At the GGA-PBEsol level, rhombohedral ZnSnSbBi (No. 160) shows a density of states N(E) averaged over approximately EF ± 0.2 eV of 0.190 states/eV per atom, a ⟨vF⟩ of 5.766 10⁵ m/s, a G_Hill of 15.55 GPa, a VRH Young's modulus of 41.53 GPa, an elastic stiffness coefficient c11 of 67.29 GPa and an elastic stiffness coefficient c12 of 37.82 GPa. At the GGA-PBEsol level, tetragonal RhB (No. 109) shows a density of states N(E) averaged over approximately EF ± 0.2 eV of 0.343 states/eV per atom, a ⟨vF⟩ of 3.161 10⁵ m/s, a ħω_p (directional average) of 3.547 eV, a free-carrier plasma energy in the ab plane of 3.305 eV, a ħω_p,c of 3.988 eV and a bulk resistivity × MFP, directional mean of 18.37 10⁻¹⁶ Ω m².